Computed values

We ran r²SCAN on copper (Fm-3m) (in shear on (111) along [-1-12], other stresses relaxed) and found that its distance between the Cu-Cu neighbours that the load stretches most (at 0% shear strain) is 2.527 Å, its distance between the Cu-Cu neighbours that the load stretches most (at 1.4% shear strain) is 2.534 Å, its distance between the Cu-Cu neighbours that the load stretches most (at 3.5% shear strain) is 2.547 Å, its distance between the Cu-Cu neighbours that the load stretches most (at 7% shear strain) is 2.572 Å and its distance between the Cu-Cu neighbours that the load stretches most (at 10.5% shear strain) is 2.603 Å.